At the PET-OMAD-S (machine-learned potential) level, Cr1 V1 (Pm-3m, #221) shows a bulk elastic modulus of 210 GPa.

According to rVV10, As1 Co1 O4 (C2/m, #12) ((100) in-plane biaxial strain of +2.4%) has a strain energy per atom of 16.51 meV atom⁻¹ and a mean in-plane normal stress in the tension-positive convention of 9.944 GPa.

According to LDA, Rh2 Ta1 (Cmcm, #63) ((010) in-plane biaxial strain of -2.4%) has an electronic density of states near the Fermi level (within about 0.2 eV) of 0.673 states/eV per atom, a strain energy per atom of 22.48 meV atom⁻¹ and a mean in-plane normal stress in the tension-positive convention of -10.56 GPa.

According to PET-MAD-S 1.6 (machine-learned potential), Ag2 Al3 Cu1 W2 (P4mm, #99) has a second-order elastic constant C44 of 40.16 GPa and a polycrystalline Poisson's ratio ν (Hill average) of 0.343.

At the PET-OMat-S (machine-learned potential) level, S1 Te2 Zn3 (P3m1, #156) shows a Hill-averaged shear modulus G_H of 23.80 GPa, a Hill-averaged Young's modulus of 61.28 GPa, a second-order elastic constant C11 of 84.62 GPa, a second-order elastic constant C12 of 32.92 GPa, a second-order elastic constant C13 of 25.28 GPa and a second-order elastic constant C33 of 96.61 GPa.

According to HSE06, Cu2 In4 Ni1 (I4/mmm, #139) has an electronic density of states near the Fermi level (within about 0.2 eV) of 0.235 states/eV per atom.

At the HSE06 level, Ag3 Ga1 Sr1 (I4mm, #107) shows an electronic density of states near the Fermi level (within about 0.2 eV) of 0.420 states/eV per atom.

At the PBEsol+DMFT level, Nb1 Si4 Ta1 (Cm, #8) shows a highest long-lived on-site d-electron moment in the paramagnetic (PM) phase of 0.092 μB, a max. d-shell μ_inst of 1.708 μB and a quasiparticle mass enhancement of 1.026.